DFT results

## CaCu2AlS4 [I-42m]
r2SCAN meta-GGA results
volumetric mass density: 3.563 g/cc
average nearest-neighbor distance: 2.353 Å
unit cell dimension a: 6.311 Å
unit-cell edge length c: 7.546 Å
mean distance d_avg of the 4 nearest atoms from the Cu site: 2.345 Å

## monoclinic Al2Li2SeTe3 [C2, no. 5]
HSE06 hybrid DFT results
volumetric mass density: 3.906 g/cc
average nearest-neighbor distance: 2.532 Å
unit cell dimension a: 12.98 Å
lattice parameter b: 6.295 Å
unit-cell edge length c: 6.198 Å
interaxial angle β in the conventional cell: 117.2 deg

## monoclinic K2GaBiO4 (potassium gallium bismuth oxide) [P2/m, no. 10]
HSE06 hybrid DFT results
volumetric mass density: 5.880 g/cc
average nearest-neighbor distance: 2.268 Å
unit cell dimension a: 5.812 Å
lattice parameter b: 3.345 Å
unit-cell edge length c: 6.410 Å
interaxial angle β in the conventional cell: 107.5 deg

## tetragonal Al2GeO [I-42d, no. 122]
r2SCAN meta-GGA results
volumetric mass density: 3.765 g/cc
average nearest-neighbor distance: 2.082 Å
unit cell dimension a: 4.888 Å
unit-cell edge length c: 10.53 Å
mean distance d_avg of the 4 nearest atoms from the O site: 1.961 Å

## InCu4Sn [F-43m]
r2SCAN meta-GGA results
volumetric mass density: 8.989 g/cc
average nearest-neighbor distance: 2.658 Å
unit cell dimension a: 7.116 Å
mean distance d_avg of the 16 nearest atoms from the In site: 2.983 Å

## monoclinic GaNaGeSe2S2 [C2, no. 5]
r2SCAN meta-GGA results
volumetric mass density: 3.545 g/cc
average nearest-neighbor distance: 2.347 Å
unit cell dimension a: 8.765 Å
lattice parameter b: 9.090 Å
unit-cell edge length c: 6.109 Å
interaxial angle β in the conventional cell: 131.8 deg

## Pd5Sn [R32]
r2SCAN meta-GGA results
volumetric mass density: 11.52 g/cc
average nearest-neighbor distance: 2.790 Å
unit cell dimension a: 4.839 Å
unit-cell edge length c: 13.88 Å
mean distance d_avg of the 12 nearest atoms from the Pd site: 2.807 Å

## Pd4Ag3 [I4/mmm]
r2SCAN meta-GGA results
volumetric mass density: 11.23 g/cc
average nearest-neighbor distance: 2.786 Å
unit cell dimension a: 2.800 Å
unit-cell edge length c: 28.26 Å
mean distance d_avg of the 12 nearest atoms from the Pd site: 2.803 Å